Simulation summary

Q: What does WC give for the (010) TaNbWC$_{3}$ surface in Imm2 (4.4 Å thick layer)?
A: The electronic density of states near the Fermi level (within about 0.2 eV) is 0.496 states/eV per atom.

Q: What does r²SCAN give for neutral B at an interstitial site ($\mathrm{B_{i}}$) in B2 AuZn in Pm$\bar{3}$m (calculated in a cell of 32 atoms)?
A: The electronic density of states near the Fermi level (within about 0.4 eV) is 0.231 states/eV per atom.

Task: estimate the GGA-PBEsol result for the (0001) surface of InAu3O2 in R-3m (10.1 Å film).
Answer: electronic density of states near the Fermi level (within about 0.2 eV) 0.025 states/eV per atom

Task: estimate the GGA-PBE result for the (110) Pb$_{4}$SSe$_{3}$ surface in P4/mmm (12.1 Å thick layer) (remark: doubtful: it includes the strain energy of another functional's geometry).
Answer: surface energy 0.22 J/m2

Task: estimate the PBE+D3(BJ) result for a neutral Ti vacancy in TiSSe in P3m1 (27-atom cell).
Answer: electronic density of states near the Fermi level (within about 0.4 eV) 0.341 states/eV per atom

Q: What does GGA-PBE give for the (100) WTiO$_{4}$ surface in Imm2 (8.0 Å thick layer) (remark: doubtful)?
A: The total magnetic moment per atom is 0.11 μB per atom.

Q: What does GGA-PBEsol give for the (100) MoGeSi surface in I4mm (4.9 Å thick layer)?
A: The computed bandgap is 0.00 eV.

Task: estimate the r²SCAN+rVV10 result for the (010) NbWSi$_{4}$ surface in Cmmm (8.0 Å thick layer) (remark: doubtful: it includes the strain energy of another functional's geometry).
Answer: surface energy 2.41 J/m2

Task: estimate the GGA-PBEsol result for theta-Al$_{2}$Cu in I4/mcm.
Answer: electronic density of states near the Fermi level (within about 0.4 eV) 0.346 states/eV per atom

Q: What does PET-OMat-S+D3(BJ) (machine-learned potential) give for In3GaSe3S in Pm?
A: The mean atomic volume is 27.3 Å^3/atom.

Q: What does GGA-PBE give for a neutral vacant Ge site (VGe) in WGeSi in I4mm (calculated in a cell of 27 atoms)?
A: The average displacement of first-nearest-neighbor atoms away from the defect site is -0.036 angstrom and the largest displacement of a host atom is 0.235 angstrom.

Task: estimate the PET-OMat-S (machine-learned potential) result for the (110) Heusler MnNi$_{2}$Sb surface (6.2 Å thick layer).
Answer: surface energy 0.97 J/m2

Q: What does rigid-ion Morse (force field) give for TiGe$_{2}$O$_{6}$ in C2?
A: The arithmetic mean of the Voigt and Reuss shear moduli is 19.19 GPa, the polycrystalline Young's modulus (Hill) is 25.56 GPa, the highest Gamma-point phonon wavenumber of the calculated cell is 1036 cm-1, the mixing energy relative to GeO$_{2}$ and TiO$_{2}$ in the P3221 structure is 1.123 meV/atom, the ν$_{VRH}$ is -0.334 and the longitudinal wave speed c$_{L}$ in a polycrystal is 3.184 km s⁻¹.

Task: estimate the GGA-PBE result for a (010) film of PdAuSn8 (about 12 Å thick (on the ordered crystal's own axes), with Bi for the outermost Sn).
Answer: computed bandgap 0.00 eV

Task: estimate the HSEsol result for the (11$\bar{2}$0) ScZnAlO$_{4}$ surface in R3m (8.0 Å thick layer).
Answer: CBM depth below vacuum 2.23 eV

Task: estimate the SevenNet-0 (machine-learned potential) result for neutral Nb on the Sr site (NbSr) (site 1 of 2) in Sr$_{3}$Nb$_{2}$TiO$_{9}$ in P$\bar{3}$m1 (30-atom cell, μ$_{i}$ = μ$_{i}$(pure element)).
Answer: formation energy E$_{f}$ 6.10 eV